Calculated properties

According to harmonic transition-state theory on RPBE//rev-vdW-DF2, the elementary step *Al(CH3)3 + *MoO2I2 → *Al(CH3)3I + *MoO2I on the Mo(111) surface (remark: a bond is so stretched that an adsorbate may be little more than its pieces; the barrier may be far too high, as the path may not begin at the reactant's lowest pose; only an estimate, as no saddle converged; further bonds break past the saddle) has a log10 of the forward reaction rate per site in s⁻¹ at unit coverages and 200 °C of -21.1, a log10 of the forward reaction rate per site in s⁻¹ at unit coverages and 300 °C of -15.2 and a log10 of the forward reaction rate per site in s⁻¹ at unit coverages and 400 °C of -11.1.
At the harmonic transition-state theory on optB88-vdW//rev-vdW-DF2 level, the reaction Cu(P(CH3)3)(Cp)* → Cu(cyclo[CCHCHCHCH])(P(CH3)3)* + H* on Al-terminated θ-CuAl2(001) precovered with 6.6 CH3 per nm² (1.83 nm² of surface per periodic cell) (remark: the same calculation in rev-vdW-DF2 missed its lab check on clean surfaces' barriers; the surface itself rearranges; the layer rearranges into a higher form than its reference, and a lower one may exist; may be too fast, as any rise to the separated fragments isn't counted) shows a base-10 logarithm of the forward reaction rate constant in s⁻¹ at 200 °C of 0.8, a base-10 logarithm of the forward reaction rate constant in s⁻¹ at 300 °C of 2.7 and a base-10 logarithm of the forward reaction rate constant in s⁻¹ at 400 °C of 4.0.